DFT results

| Compound | Method | Remark | High-frequency dielectric constant | ε_static |
|---|---|---|---|---|
| amorphous Si68Mg32 oxynitride with 48% N | r2SCAN+rVV10 | a learned potential made the glass | 3.24 | 8.55 |